Calculated properties

r2SCAN predicts that Ni4CuSb [C2/m, #12] has a nickel 3d density of states at the Fermi energy per eV per nickel atom of 0.72, a copper 3d density of states at the Fermi energy per eV per copper atom of 0.15, an antimony 5s density of states at the Fermi energy per eV per antimony atom of 0.081 and an antimony 5p density of states at the Fermi energy per eV per antimony atom of 0.28.
r2SCAN predicts that Ta2RhAu [I4/mmm, #139] has a tantalum 5d density of states at the Fermi energy per eV per tantalum atom of 0.73, a rhodium 4d density of states at the Fermi energy per eV per rhodium atom of 0.57 and a gold 5d density of states at the Fermi energy per eV per gold atom of 0.14.
r2SCAN gives Sc4Mo2In3C3 [C2/c] a scandium 3d density of states at the Fermi energy per eV per scandium atom of 0.37, a molybdenum 4d density of states at the Fermi energy per eV per molybdenum atom of 0.65, an indium 5s density of states at the Fermi energy per eV per indium atom of 0.054, an indium 5p density of states at the Fermi energy per eV per indium atom of 0.21 and a carbon 2p density of states at the Fermi energy per eV per carbon atom of 0.10.
r2SCAN predicts that La5AgSn3 [P6_3/mcm, #193] has a lanthanum 5d density of states at the Fermi energy per eV per lanthanum atom of 0.73, a lanthanum 4f density of states at the Fermi energy per eV per lanthanum atom of 0.058, a silver 4d density of states at the Fermi energy per eV per silver atom of 0.015, a tin 5s density of states at the Fermi energy per eV per tin atom of 0.008 and a tin 5p density of states at the Fermi energy per eV per tin atom of 0.12.
r²SCAN+rVV10 gives La7SiBi2N2 [I4/mmm, #139] a lanthanum 5d density of states at the Fermi energy per eV per lanthanum atom of 1.01, a lanthanum 4f density of states at the Fermi energy per eV per lanthanum atom of 0.13, a silicon 3p density of states at the Fermi energy per eV per silicon atom of 0.22, a bismuth 6s density of states at the Fermi energy per eV per bismuth atom of 0.006, a bismuth 6p density of states at the Fermi energy per eV per bismuth atom of 0.12 and a nitrogen 2p density of states at the Fermi energy per eV per nitrogen atom of 0.063.
r2SCAN gives LaY2Ni4Al2 [C2/m, #12] a lanthanum 5d density of states at the Fermi energy per eV per lanthanum atom of 0.82, a lanthanum 4f density of states at the Fermi energy per eV per lanthanum atom of 0.076, an yttrium 4d density of states at the Fermi energy per eV per yttrium atom of 0.73, a nickel 3d density of states at the Fermi energy per eV per nickel atom of 0.48 and an aluminum 3p density of states at the Fermi energy per eV per aluminum atom of 0.51.
r2SCAN predicts that Ca2Ag [P-62m] has a calcium 3d density of states at the Fermi energy per eV per calcium atom of 0.62 and a silver 4d density of states at the Fermi energy per eV per silver atom of 0.027.
r2SCAN predicts that Pd6Cu3Ag2 [R-3m, #166] has a palladium 4d density of states at the Fermi energy per eV per palladium atom of 0.78, a copper 3d density of states at the Fermi energy per eV per copper atom of 0.11 and a silver 4d density of states at the Fermi energy per eV per silver atom of 0.053.
r2SCAN predicts that LaYNi2 [Pmc2_1, #26] has a lanthanum 5d density of states at the Fermi energy per eV per lanthanum atom of 0.73, a lanthanum 4f density of states at the Fermi energy per eV per lanthanum atom of 0.081, an yttrium 4d density of states at the Fermi energy per eV per yttrium atom of 0.73 and a nickel 3d density of states at the Fermi energy per eV per nickel atom of 0.27.
r2SCAN gives WPt12Sn3 [P4/mmm, #123] a tungsten 5d density of states at the Fermi energy per eV per tungsten atom of 1.61, a platinum 5d density of states at the Fermi energy per eV per platinum atom of 0.29, a tin 5s density of states at the Fermi energy per eV per tin atom of 0.017 and a tin 5p density of states at the Fermi energy per eV per tin atom of 0.29.
r2SCAN gives perovskite-type YRh3B an yttrium 4d density of states at the Fermi energy per eV per yttrium atom of 0.066, a rhodium 4d density of states at the Fermi energy per eV per rhodium atom of 0.93 and a boron 2p density of states at the Fermi energy per eV per boron atom of 0.024.
r2SCAN predicts that SrP5 [Pnma, #62] has a strontium 4d density of states at the Fermi energy per eV per strontium atom of 0.042 and a phosphorus 3p density of states at the Fermi energy per eV per phosphorus atom of 0.062.
r2SCAN predicts that Ba2PtAuZn [P2_1/m, #11] has a barium 5d density of states at the Fermi energy per eV per barium atom of 0.79, a platinum 5d density of states at the Fermi energy per eV per platinum atom of 0.23, a gold 5d density of states at the Fermi energy per eV per gold atom of 0.057 and a zinc 3d density of states at the Fermi energy per eV per zinc atom of 0.006.
r2SCAN predicts that Sr4In5Ge2 [P2/m] has a strontium 4d density of states at the Fermi energy per eV per strontium atom of 0.46, an indium 5s density of states at the Fermi energy per eV per indium atom of 0.072, an indium 5p density of states at the Fermi energy per eV per indium atom of 0.42, a germanium 4s density of states at the Fermi energy per eV per germanium atom of 0.039 and a germanium 4p density of states at the Fermi energy per eV per germanium atom of 0.21.
r²SCAN+rVV10 gives ZnSbN [Cm, #8] a zinc 3d density of states at the Fermi energy per eV per zinc atom of 0.011, an antimony 5s density of states at the Fermi energy per eV per antimony atom of 0.017, an antimony 5p density of states at the Fermi energy per eV per antimony atom of 0.42 and a nitrogen 2p density of states at the Fermi energy per eV per nitrogen atom of 0.001.
r2SCAN predicts that YSc4As5 [Immm] has an yttrium 4d density of states at the Fermi energy per eV per yttrium atom of 0.12, a scandium 3d density of states at the Fermi energy per eV per scandium atom of 0.12, an arsenic 4s density of states at the Fermi energy per eV per arsenic atom of 0.00 and an arsenic 4p density of states at the Fermi energy per eV per arsenic atom of 0.076.
r2SCAN predicts that Am6MoO12 [R-3, #148] has an americium 6d density of states at the Fermi energy per eV per americium atom of 0.008, an americium 5f density of states at the Fermi energy per eV per americium atom of 0.18, a molybdenum 4d density of states at the Fermi energy per eV per molybdenum atom of 0.075 and an oxygen 2p density of states at the Fermi energy per eV per oxygen atom of 0.019.
r2SCAN gives HfZr2 [P-62m, #189] a hafnium 5d density of states at the Fermi energy per eV per hafnium atom of 0.55 and a zirconium 4d density of states at the Fermi energy per eV per zirconium atom of 0.69.
r2SCAN predicts that Y2Ag3In [Fmmm, #69] has an yttrium 4d density of states at the Fermi energy per eV per yttrium atom of 0.93, a silver 4d density of states at the Fermi energy per eV per silver atom of 0.050, an indium 5s density of states at the Fermi energy per eV per indium atom of 0.038 and an indium 5p density of states at the Fermi energy per eV per indium atom of 0.72.
r2SCAN gives Ca2Pt4InGa3 [P-4m2, #115] a calcium 3d density of states at the Fermi energy per eV per calcium atom of 0.38, a platinum 5d density of states at the Fermi energy per eV per platinum atom of 0.24, an indium 5s density of states at the Fermi energy per eV per indium atom of 0.062, an indium 5p density of states at the Fermi energy per eV per indium atom of 0.52, a gallium 4s density of states at the Fermi energy per eV per gallium atom of 0.064 and a gallium 4p density of states at the Fermi energy per eV per gallium atom of 0.46.
r²SCAN+rVV10 predicts that La6Si2SbTe3 [C2/m, #12] has a tellurium 5p density of states at the Fermi energy per eV per tellurium atom of 0.045.
r2SCAN gives Zr2Mo3Co [R-3m, #166] a zirconium 4d density of states at the Fermi energy per eV per zirconium atom of 0.68, a molybdenum 4d density of states at the Fermi energy per eV per molybdenum atom of 0.68 and a cobalt 3d density of states at the Fermi energy per eV per cobalt atom of 0.93.
r²SCAN+rVV10 predicts that SrSn6Bi2 [C2/m] has a strontium 4d density of states at the Fermi energy per eV per strontium atom of 0.19, a tin 5s density of states at the Fermi energy per eV per tin atom of 0.077, a tin 5p density of states at the Fermi energy per eV per tin atom of 0.27, a bismuth 6s density of states at the Fermi energy per eV per bismuth atom of 0.021 and a bismuth 6p density of states at the Fermi energy per eV per bismuth atom of 0.26.
r2SCAN gives eta2-CuAl a copper 3d density of states at the Fermi energy per eV per copper atom of 0.059 and an aluminum 3p density of states at the Fermi energy per eV per aluminum atom of 0.22.